First-principles data

Q: What does DFT-PBEsol give for SrAg3Ga(100) surface (I4mm) (4.7 Å slab)?
A: The specific surface energy is 0.79 J m-2.

Task: estimate the PET-OMat-S (machine-learned potential) result for the (110) surface of Y2PtIn (P4/mmm) (10.0 Å film).
Answer: specific surface energy 0.88 J m-2

Task: estimate the DFT-HSE06 result for Hf3Zr3GaSb2(10-10) surface (P-62m) (6.5 Å slab) (remark: doubtful: it includes the strain energy of another functional's geometry).
Answer: specific surface energy 1.80 J m-2

Q: What does r2SCAN+rVV10 give for Nb2NiGe2(100) surface (C2/m) (17.1 Å slab) (remark: doubtful: it includes the strain energy of another functional's geometry)?
A: The specific surface energy is 2.18 J m-2.

Task: estimate the DFT (LDA) result for Nb2WSi2(100) surface (P4/mbm) (6.6 Å slab) (remark: doubtful: it includes the strain energy of another functional's geometry).
Answer: specific surface energy 2.75 J m-2

Q: What does DFT-HSE06 give for NiAs-type NbS(11-20) surface (4.9 Å slab) (remark: doubtful: it includes the strain energy of another functional's geometry)?
A: The specific surface energy is 1.12 J m-2.

Q: What does DFT-r2SCAN give for the (100) surface of KP (P212121) (6.0 Å film)?
A: The specific surface energy is 0.30 J m-2.

Q: What does DFT-r2SCAN give for the (001) surface of Mg2Pd3Zn4 (C2/m) (15.0 Å film)?
A: The specific surface energy is 1.49 J m-2.

Task: estimate the EAM (force field) result for MoPt2Cu(110) surface (P4/mmm) (3.9 Å slab).
Answer: specific surface energy 2.35 J m-2

Q: What does PBEsol+D3(BJ) give for CaC4O4(110) surface (I4_1/amd) (9.7 Å slab) (remark: doubtful: it includes the strain energy of another functional's geometry)?
A: The specific surface energy is 0.58 J m-2.

Q: What does DFT-PBEsol give for AuCu2(110) surface (I4/mmm) (8.6 Å slab)?
A: The specific surface energy is 1.33 J m-2.

Task: estimate the PET-OMat-S (machine-learned potential) result for Ru2Ir3Co2(100) surface (C2/m) (8.7 Å slab).
Answer: specific surface energy 2.43 J m-2